First-principles data

We ran TASK on Sb replacing Te (Sb_Te) (site 3 of 3) in Ag2SnTe3 (Cc) (16.7% Sb-doped) and found that its computed width of the largest electronic gap close to EF is 0.686 eV and its computed energy separation between the highest filled and lowest empty states is 0.000 eV. Experimentally, undoped Ag2SnTe3 (phase not stated) has a band gap of 0.08 eV (thermal gap, transport).

When InAl4PAs4 (Cm) is calculated with PET-OMAD-S+D3(BJ) (machine-learned potential), the lowest Γ-point phonon frequency excluding acoustic modes (imaginary reported as negative) is 52.17 1/cm.

When a neutral O interstitial in PbSiO3 (P2/c) (60-atom cell) is calculated with DFT (LDA), the computed width of the largest electronic gap close to EF is 2.878 eV and the computed energy separation between the highest filled and lowest empty states is 2.878 eV.

We ran PET-OMat-S (machine-learned potential) on Cd3Al2GaAs3Se3 (Cm) and found that its average volume per atom is 26.4 Å³/atom.

We ran DFT-HSE06 on the LuPd2Si (100) surface (Pnma) (thickness t = 10.7 Å) and found that its density of states within about 0.2 eV of the Fermi energy is 0.362 states/eV per atom.

When Fe2CoPt3Ni2 (Pmmm) is calculated with DFT-PBEsol, the density of states within about 0.4 eV of the Fermi energy is 0.811 states/eV per atom, the spin polarisation near the Fermi level is -38.16 % and the maximum local spin moment is 3.031 μ_B.

When Rh5CuAl4 (P4/mmm) is calculated with SevenNet-l3i5 (machine-learned potential), the formation energy is -0.92 eV/atom.

We ran DFT-r2SCAN on Ta2CrFe2Ru (C2/m) (remark: doubtful: the cell and its end members may not have kept one structure) and found that its energy relative to the composition-weighted average of Ta2CrFe3 and Ta2CrRu3 in their R-3m forms is -18.75 meV per atom.

We ran MS-B86bl on the Fe2RhAu (100) surface (I4/mmm) (thickness t = 3.8 Å) and found that its net magnetic moment μ is 1.81 μB/atom.

We ran DFT-HSE06 on HfIn2 (I41/amd) (remark: doubtful: it includes the strain energy of another functional's geometry) and found that its formation energy is -0.21 eV/atom.

We ran SCAN+rVV10 on a neutral Ag vacancy defect (Vac_Ag) in CaLaAgSe3 (P21/m) (24-atom simulation cell, with respect to the elemental phases) (remark: doubtful: it includes the strain energy of another functional's geometry) and found that its E_f is 0.93 eV.

We ran BEEF-vdW on Pd3Ge4 (R-3m) and found that its density of states within about 0.4 eV of the Fermi energy is 0.390 states/eV per atom.